Computed values

formula; symmetry; case; theory; remark; result
La2Pd6Al; -; (10-10) film, about 10 Å thick (on the ordered crystal's own axes), with Ce for the outermost La; PBEsol+SOC; -; "density of states within about 0.2 eV of the Fermi level 1.395 states/eV per atom; largest spin moment on one atom 0.746 μB; largest orbital moment on one atom, in size 0.971 μB"
cubic Pt7Cu; Fm-3m; bismuth atom occupying a copper lattice site, 1 in 4; hybrid DFT (HSE06); -; density of states within about 0.4 eV of the Fermi level 0.841 states/eV per atom
monoclinic Y2CrCo2Al; C2/m; -; PET-OMat-S (machine-learned potential); doubtful: the cell and its end members may not have kept one structure; energy of mixing from Y2Cr3Al and Y2Co3Al in the R-3m structure 15.46 meV/atom
cubic TiFeCuAl; F-43m; -; EAM (force field); without LO-TO splitting; top optical phonon 252 cm⁻¹
triclinic Zr4VCN4; P1; neutral nitrogen vacancy defect (site 4 of 4), 30-atom cell, from the pure elements; DFT (LDA); doubtful: it includes the strain energy of another functional's geometry; defect formation energy 4.0 eV
RhBi4; C2/m; -; r2SCAN+rVV10; -; density of states within about 0.4 eV of the Fermi level 0.512 states/eV per atom
rhombohedral BaMgS2O8; R-3; -; DFT-PBEsol; doubtful; hole mass (harmonic mean over directions) 2.765 m_e
L12 VCo3; -; arsenic atom occupying a vanadium lattice site, 1 in 8; r2SCAN+SOC; -; density of states within about 0.4 eV of the Fermi level 0.817 states/eV per atom
orthorhombic Sn2MgO3; Pmn21; -; DFT-PBEsol; -; "onset of strong absorption (10 per μm) 1.628 eV; reflectance at 589 nm 28.02 %; refractive index at 589 nm 2.977; extinction coefficient at 589 nm 0.853; refractive index at 193 nm 1.561; extinction coefficient at 193 nm 1.130"
BaSrLa2Ni2O8; Amm2; -; DFT-PBEsol; doubtful: the average over energy may be far from the value at the Fermi level itself, and can even change the other way; density of states within about 0.4 eV of the Fermi level 0.191 states/eV per atom
orthorhombic UCdO4(010) slab; Cmmm; 7.1 Å film; HSEsol; -; electron affinity 4.1 eV
tetragonal YMn2GeSi(100) slab; I4mm; 5.8 Å film; DFT (r2SCAN); -; "density of states within about 0.2 eV of the Fermi level 0.661 states/eV per atom; spin polarisation near the Fermi level -17.19 %; largest spin moment on one atom 3.439 μB"
monoclinic ordered Y2Se0.5S1.5Te; C2; -; LAK; -; mean electron mass 0.43 electron masses
MoP; P63/mmc; neutral P interstitial, under +1% of biaxial strain in the (0001) plane, 36-atom cell, P-rich; DFT-PBEsol; -; defect formation energy 3.4 eV
Sn2Si7C; R3m; -; hybrid DFT (HSE06); -; density of states within about 0.4 eV of the Fermi level 0.070 states/eV per atom
triclinic ordered Hf0.875Zr0.125N; P-1; sulfur atom occupying a nitrogen lattice site (site 3 of 4), 1 in 16; hybrid DFT (HSE06); doubtful: it includes the strain energy of another functional's geometry; substitution energy 2.7 eV
orthorhombic PdCu5Zn6(010) slab; Cmmm; 11.4 Å film; DFT-PBEsol; -; density of states within about 0.2 eV of the Fermi level 0.364 states/eV per atom
cubic ordered FrCl0.25Br0.75; Pm-3m; neutral francium vacancy defect (next to 6 Br), 32-atom cell; DFT-PBEsol; -; "net spin moment of the cell 0.992 μB; largest spin moment on one atom 0.122 μB"
monoclinic GaAl2P2As; Cm; neutral phosphorus vacancy defect (next to 2 Al and 2 Ga), 36-atom cell, from the pure elements; r2SCAN+rVV10; doubtful: it includes the strain energy of another functional's geometry; defect formation energy 4.2 eV
trigonal CsHgInCl6; P312; -; DFT-PBEsol; -; lowest optical phonon at the zone centre (negative if imaginary) 35.63 cm⁻¹
tetragonal La2MoO6; I41/acd; germanium atom occupying a molybdenum lattice site, 1 in 4; DFT (r2SCAN); -; "lattice constant a 5.793 Å; lattice constant c 32.03 Å; mean distance from the doped site to its 4 nearest neighbours 1.766 Å; change in volume per atom -0.523 %"
cubic LiSr4Nb3O12; Im-3m; -; hybrid DFT (HSE06); -; volume 13 Å³ per atom
tetragonal CaLa2In; P4/mmm; neutral lanthanum antisite on the indium site, 32-atom cell, from the pure elements; PET-OMAD-S (machine-learned potential); -; defect formation energy 1.8 eV
Mo2SSe2Te; -; P substituting for Se (site 2 of 2) in a sheet, 1 in 12; hybrid DFT (HSE06); -; "calculated widest gap near the Fermi level 0.887 eV; calculated gap between filled and empty levels 0.747 eV; net spin moment of the cell 1 μB; largest spin moment on one atom 0.262 μB"